DFT results

Task: estimate the HSE06 on r²SCAN geometries result for an O atom (bonded to 4 In; 3.44 Å from the defect) at an O vacancy (charge 0; the missing O was bonded to 4 In; nearest metals In at 1.7 Å, In at 2.3 Å, In at 2.6 Å, In at 2.7 Å and Ga at 2.9 Å) in amorphous In-Ga oxide (In:Ga = 3:1) (remark: such values missed their lab check; a learned potential made the glass; it may ionize in a larger cell).
Answer: ¹⁷O quadrupole coupling constant (C_Q) -3.21 MHz

Q: What does RPBE//r²SCAN+rVV10 give for the removal of one surface atom as SiS(g) on initially bare 4H-SiC(11-20), after adsorbing 3.7 S per nm² (1.07 nm² cell) (remark: not checked against measurements; an upper bound)?
A: The ΔE_removal at the most favorable site found, with any ligands drawn from the surface is 4.56 eV.

Q: What does PBEsol ΔSCF on r²SCAN+rVV10 geometries give for a surface Si atom (bonded to 3 Co and 3 Si, and to Cl of the adsorbate; level with the adsorbate-free surface's top heavy atom; one of 3 alike) beside reacted WCl6 (split into Cl5W (on Co and Si) and Cl (on Si)) on clean CoSi2(111) with the surface stacking sequence Si/Co/Si (coverage 0.91 per nm²) (remark: its lab check passed, but had no case like this; other products may be lower)?
A: The Si 2p3/2 BE (vs. EF, one-point calibration to experiment) is 99.86 eV and the Si 2p3/2 binding energy shift relative to the substrate peak is 0.29 eV.

Q: What does r²SCAN+rVV10 on rescaled rev-vdW-DF2 geometries give for Si in place of one Ti atom 3.1 Å below the Si/Ti-terminated TiSi(210) surface (axes b < c < a, Si relaxes off the site) (remark: the same calculation in rev-vdW-DF2 missed its lab check on pure metals; a host atom moved far off its site)?
A: The substitution energy E_sub (Si on the Ti site, elemental solid reference states) is 3.54 eV and the segregation energy relative to the equivalent site 5.1 Å below the surface (negative if this site is favored) is -0.77 eV.